Calculated properties

Q: What does DFT-PBE give for CoZn4O5 (Immm)?
A: The heat of formation is -1.1 eV atom⁻¹.

Q: What does DFT-PBE give for Se substituting for Cl (site 4 of 4) in Ba2Zr6BCl17 (I4/m) (1 in 17) (remark: doubtful)?
A: The total spin magnetic moment of the cell is 1 μB and the largest local magnetic moment (spin contribution) is 0.199 μB.

Task: estimate the WC result for a (11-20)-oriented surface of alpha-Hf (9.6 Å slab) (remark: doubtful).
Answer: mean density of states in a window of roughly ±0.2 eV centred on E_F 0.754 states/eV per atom

Q: What does LAK give for a neutral Zr vacancy defect (Vac_{Zr}) in tetragonal ZrTaC2 (P4/mmm) (cell size N_atoms = 32)?
A: The mean density of states in a window of roughly ±0.4 eV centred on E_F is 0.221 states/eV per atom.

Q: What does rVV10 give for rhombohedral ordered InSe0.5S0.5 (R3m)?
A: The elastic stiffness constant C44 is 10.48 GPa and the Poisson's ratio from the Hill-averaged bulk and shear moduli is 0.285.

Task: estimate the DFT-PBEsol result for HfVSi (P4/nmm).
Answer: cell volume per atom 16 A^3/atom

Task: estimate the DFT (r2SCAN) result for a nanosheet of In10AlGaTe12.
Answer: mixing energy relative to isostructural In5GaTe6 and In5AlTe6 sheets -0.192 meV per atom

Q: What does DFT-PBEsol give for a (010)-oriented surface of monoclinic ordered Ta0.5Nb0.5Al3 (C2/m) (9.6 Å slab)?
A: The specific surface energy is 2.2 J/m^2.

Q: What does r²SCAN+rVV10 give for the (110) surface of TiNiCuZn (P4mm) (4.3 Å film)?
A: The calculated E_g is 0.0 eV.

Q: What does PET-OMat-S (machine-learned potential) give for a neutral P vacancy defect (Vac_{P}) (site 2 of 2) in tetragonal ordered AlP0.75As0.25 (P-4m2) (32-atom supercell at +1.5% equibiaxial strain parallel to (001), pure elements as reservoirs)?
A: The formation energy E_f is 3.9 eV.

Task: estimate the DFT (LDA) result for monoclinic Pb3Sn2Se2S3 (C2/m).
Answer: heat of formation -0.5 eV atom⁻¹

Task: estimate the DFT-PBEsol result for a (11-20)-oriented surface of trigonal Al3PAs2 (P3m1) (4.0 Å slab).
Answer: average distance from each atom to its closest neighbor 2.355 angstrom, extent of the slab's atomic coordinates along the surface normal 2.540 angstrom and minimum nearest-neighbour distance 2.298 angstrom